Simulation summary

Task: estimate the PBE0-D3(BJ)/SMD//B3LYP-D4 result for H3PO4-induced scission of the Si–O linkage of Si(OH)3-OH in the aqueous phase (2 additional explicit water molecules, 1 M etchant, associative mechanism) (remark: this method missed its lab check; the change with temperature is unreliable).
Answer: log10 of the Eyring rate per bond in s⁻¹ (80 °C, 1 mol/L of etchant) 3.7 and log10 of the Eyring rate per bond in s⁻¹ (160 °C, 1 mol/L of etchant) 3.5